Simulation summary

PBE+D3(BJ) predicts that a sheet of Sb2Te3 (Pnma) (2 layers) has a mean distance to the nearest neighbour of 2.903 Å, a height between the outermost atoms of 12.87 Å and a mean spacing of the layers of 6.842 Å.